When the gas-phase dissociative electron attachment e⁻ + Cu(acac)(SMe2) → Cu(SMe2) + acac⁻ (acac: acetylacetonato) is calculated with r2SCAN-D4//ωB97X-D3(BJ) (remark: not checked against measurements), the thermochemical threshold at 0 K is 1.54 eV.

When the gas-phase ion-pair formation e⁻ + MoBr → Mo⁺ + Br⁻ + e⁻ is calculated with r2SCAN-D4//ωB97X-D3(BJ) (remark: not checked against measurements), the thermochemical threshold at 0 K is 7.36 eV.

We ran CCSD(T)//ωB97X-D3(BJ) on the WCl4 + H⁺ + 2e⁻ channel in the electron ionization of gas-phase WHCl4 (remark: not checked against measurements) and found that its thermochemical threshold at 0 K is 15.51 eV.

We ran B2GP-PLYP-D3(BJ)//ωB97X-D3(BJ) on the gas-phase dissociative ionization e⁻ + TiCp(OH)3 → Ti(OH)3⁺ + Cp + 2 e⁻ (remark: not checked against measurements) and found that its thermochemical threshold at 0 K is 10.39 eV.

We ran ωB97M-V//ωB97X-D3(BJ) on gas-phase negative ion formation via e⁻ + AsH3 → AsH2⁻ + H (remark: not checked against measurements) and found that its thermochemical threshold at 0 K is 1.91 eV.

We ran ωB97M-V//ωB97X-D3(BJ) on gas-phase negative ion formation via e⁻ + MoCl3(NH2) → MoCl2(NH2)⁻ + Cl (remark: not checked against measurements) and found that its thermochemical threshold at 0 K is 1.75 eV.

We ran PBE0-D3(BJ)//ωB97X-D3(BJ) on the gas-phase dissociative ionization e⁻ + MoO2Cl2(py) → MoO2Cl(py)⁺ + Cl + 2 e⁻ (py: pyridine) (remark: not checked against measurements) and found that its thermochemical threshold at 0 K is 10.14 eV.

We ran B2GP-PLYP-D3(BJ)//ωB97X-D3(BJ) on the gas-phase dissociative ionization e⁻ + InMe(nBu) → InMe + nBu⁺ (rearranged) + 2 e⁻ (remark: not checked against measurements) and found that its thermochemical threshold at 0 K is 7.91 eV.

When the gas-phase dissociative electron attachment e⁻ + nPr → C2H4 + CH3⁻ (parent molecule: propyl radical) is calculated with r2SCAN-D4//ωB97X-D3(BJ) (remark: not checked against measurements), the thermochemical threshold at 0 K is 1.20 eV.

When electron-impact ion-pair formation from gas-phase MoHCl2 giving rearranged MoHCl⁺ and Cl⁻ is calculated with r2SCAN-D4//ωB97X-D3(BJ) (remark: not checked against measurements), the thermochemical threshold at 0 K is 8.78 eV.

We ran ωB97M-V//ωB97X-D3(BJ) on the gas-phase dissociative electron attachment e⁻ + InMe(NEtMe) → In(NEtMe)⁻ + CH3 (remark: not checked against measurements) and found that its thermochemical threshold at 0 K is 0.73 eV.

When the gas-phase dissociative ionization e⁻ + TeH(NEtMe) → Te(NEtMe) + H⁺ + 2 e⁻ is calculated with PBE0-D3(BJ)//ωB97X-D3(BJ) (remark: not checked against measurements), the thermochemical threshold at 0 K is 16.05 eV.

We ran PBE0-D3(BJ)//ωB97X-D3(BJ) on the capture of a free electron by vapor-phase SiF(NH2) with dissociation to SiF⁻ + NH2 (remark: not checked against measurements) and found that its thermochemical threshold at 0 K is 3.56 eV.

We ran B2GP-PLYP-D3(BJ)//ωB97X-D3(BJ) on the gas-phase dissociative ionization e⁻ + InMe2(CF3) → InMe(CF3) + CH3⁺ + 2 e⁻ (remark: not checked against measurements) and found that its thermochemical threshold at 0 K is 12.42 eV.

When dissociative attachment of a free electron to an isolated SbI molecule to form Sb⁻ and I is calculated with r2SCAN-D4//ωB97X-D3(BJ) (remark: not checked against measurements), the thermochemical threshold at 0 K is 1.11 eV.

We ran PBE0-D3(BJ)//ωB97X-D3(BJ) on the gas-phase dissociative electron attachment e⁻ + GeO(OH)2 → Ge(OH)2 + O⁻ (remark: not checked against measurements) and found that its thermochemical threshold at 0 K is 2.02 eV.